[PBEsol+D3] tetragonal Hg1 Se1 Te2 Zn2 [#119]: hole mass (harmonic mean over directions) = 0.091 m_e
[GGA-PBE] Ga1 Sb1 Se3, sheet, +2% equibiaxial in-plane strain (remark: doubtful): density of states within about 0.2 eV of the Fermi level = 0.247 states/eV per atom